DFT results

Within harmonic transition-state theory on optB88-vdW//rev-vdW-DF2, the transfer of one fluorine atom from adsorbed Mo(NH2)F2 to the Mo/N-terminated β-Mo2N(001) surface to leave adsorbed Mo(NH2)F (remark: the same calculation in rev-vdW-DF2 missed its lab check on barriers) is found to have a log10 of the forward rate constant in s⁻¹ (200 °C) of 8.6, a log10 of the forward rate constant in s⁻¹ (300 °C) of 9.3, a log10 of the forward rate constant in s⁻¹ (400 °C) of 9.8 and a log10 of the backward rate constant in s⁻¹ (300 °C, per site at unit coverages) of 8.7.

the reaction Ti(N(CH3)2)(Cp)* → Ti(Cp)* + N(CH3)2* on Si-terminated C49-TiSi2(021) (axes a < c < b) was studied in harmonic transition-state theory on RPBE//rev-vdW-DF2 (remark: no saddle was found on the path), where its log10 of the forward rate constant in s⁻¹ (200 °C) equals 13.0, its log10 of the forward rate constant in s⁻¹ (300 °C) equals 13.1, its log10 of the forward rate constant in s⁻¹ (400 °C) equals 13.1 and its log10 of the backward rate constant in s⁻¹ (300 °C, per site at unit coverages) equals 4.3.

CHCHCCH(ads) → CHCHCC(ads) + H(ads) on the Ru(10-15) surface was studied in harmonic transition-state theory on r2SCAN+rVV10//rev-vdW-DF2 (remark: the same calculation in rev-vdW-DF2 missed its lab check on barriers), where its log10 of the forward rate constant in s⁻¹ (200 °C) equals 8.9, its log10 of the forward rate constant in s⁻¹ (300 °C) equals 9.7, its log10 of the forward rate constant in s⁻¹ (400 °C) equals 10.3 and its log10 of the backward rate constant in s⁻¹ (300 °C, per site at unit coverages) equals 6.0.

Ir(CH2CHCH2)(CO)* dissociation into Ir(CH2CHCH2)* and CO* on Ir(211) was studied in harmonic transition-state theory on rev-vdW-DF2 (remark: this method missed its lab check on barriers), where its log10 of the forward rate constant in s⁻¹ (200 °C) equals 5.6, its log10 of the forward rate constant in s⁻¹ (300 °C) equals 6.8, its log10 of the forward rate constant in s⁻¹ (400 °C) equals 7.6 and its log10 of the backward rate constant in s⁻¹ (300 °C, per site at unit coverages) equals 4.9.

Within harmonic transition-state theory on r2SCAN+rVV10//rev-vdW-DF2, the reaction MoO* → Mo* + O* on Mo/Si-terminated tetragonal MoSi2(110) (remark: the same calculation in rev-vdW-DF2 missed its lab check on barriers; only an estimate, as no saddle converged) is found to have a log10 of the forward rate constant in s⁻¹ (200 °C) of 4.1, a log10 of the forward rate constant in s⁻¹ (300 °C) of 5.6, a log10 of the forward rate constant in s⁻¹ (400 °C) of 6.6 and a log10 of the backward rate constant in s⁻¹ (300 °C, per site at unit coverages) of 7.4.

the reaction Ta(N(CH3)2)2(NH)* → Ta(N(CH3)2)(NH)* + N(CH3)2* on N-terminated ε-TaN(10-11) was studied in harmonic transition-state theory on r2SCAN+rVV10//rev-vdW-DF2 (remark: the same calculation in rev-vdW-DF2 missed its lab check on barriers), where its log10 of the forward rate constant in s⁻¹ (200 °C) equals 0.0, its log10 of the forward rate constant in s⁻¹ (300 °C) equals 2.3, its log10 of the forward rate constant in s⁻¹ (400 °C) equals 4.0 and its log10 of the backward rate constant in s⁻¹ (300 °C, per site at unit coverages) equals 5.9.

Within harmonic transition-state theory on RPBE//rev-vdW-DF2, the reaction cyclo[C(CH2CH3)(SiCl)CHCHCHCH]* → (EtCp)* + SiCl* on Si-terminated IrSi(011) (axes b < a < c) is found to have a log10 of the forward rate constant in s⁻¹ (200 °C) of 8.9, a log10 of the forward rate constant in s⁻¹ (300 °C) of 9.7, a log10 of the forward rate constant in s⁻¹ (400 °C) of 10.2 and a log10 of the backward rate constant in s⁻¹ (300 °C, per site at unit coverages) of 5.4.

Within harmonic transition-state theory on rev-vdW-DF2, the reaction Co(iPr-dad)* → Co* + iPr-dad* on Si-terminated CoSi2(111) (iPr-dad: 1,4-diisopropyl-1,4-diazabutadiene) (remark: this method missed its lab check on barriers; the saddle has no imaginary mode on a rigid slab; the surface itself rearranges; a much lower path may exist; DFT didn't follow the whole path) is found to have a log10 of the forward rate constant in s⁻¹ (200 °C) of -1.6, a log10 of the forward rate constant in s⁻¹ (300 °C) of 0.9, a log10 of the forward rate constant in s⁻¹ (400 °C) of 2.6 and a log10 of the backward rate constant in s⁻¹ (300 °C, per site at unit coverages) of 2.0.

SiH2Cl2* ⟶ SiHCl2* + H* at the Ni-terminated (100) facet of δ-phase Ni2Si (lattice constants b < a < c) was studied in harmonic transition-state theory on r2SCAN+rVV10//rev-vdW-DF2 (remark: the same calculation in rev-vdW-DF2 missed its lab check on barriers; it probably has a faster way to split), where its log10 of the forward rate constant in s⁻¹ (200 °C) equals 12.3, its log10 of the forward rate constant in s⁻¹ (300 °C) equals 12.4, its log10 of the forward rate constant in s⁻¹ (400 °C) equals 12.5, its log10 of the backward rate constant in s⁻¹ (300 °C, per site at unit coverages) equals 9.9 and its log10 of the reaction probability per collision from the gas (300 °C) equals 0.0.

Mo(N(CH3)2)4* dissociation to Mo(CH3NCH2)(N(CH3)2)3* + H* on the Mo(110) slab with a pre-existing B adlayer of 24.0 atoms per nm² (A = 1.75 nm²) was studied in harmonic transition-state theory on rev-vdW-DF2 (remark: this method missed its lab check on clean surfaces' barriers; the search may have missed a lower arrangement of the layer), where its log10 of the forward rate constant in s⁻¹ (200 °C) equals 5.3, its log10 of the forward rate constant in s⁻¹ (300 °C) equals 6.7, its log10 of the forward rate constant in s⁻¹ (400 °C) equals 7.7, its log10 of the backward rate constant in s⁻¹ (300 °C, per site at unit coverages) equals -2.6 and its log10 of the reaction probability per collision from the gas (300 °C) equals 0.0.

Within harmonic transition-state theory on RPBE//rev-vdW-DF2, CH3C(CH3)O(ads) → CH3C(CH2)O(ads) + H(ads) on TiN(100) with mixed N/Ti termination is found to have a log10 of the forward rate constant in s⁻¹ (200 °C) of 5.0, a log10 of the forward rate constant in s⁻¹ (300 °C) of 6.6, a log10 of the forward rate constant in s⁻¹ (400 °C) of 7.7, a log10 of the backward rate constant in s⁻¹ (300 °C, per site at unit coverages) of 5.6 and a log10 of the reaction probability per collision from the gas (300 °C) of -12.4.

Within harmonic transition-state theory on RPBE//rev-vdW-DF2, NO* dissociation to N* and O* on the Cu(111) surface is found to have a log10 of the forward rate constant in s⁻¹ (200 °C) of -6.8, a log10 of the forward rate constant in s⁻¹ (300 °C) of -3.5, a log10 of the forward rate constant in s⁻¹ (400 °C) of -1.1 and a log10 of the backward rate constant in s⁻¹ (300 °C, per site at unit coverages) of -0.8.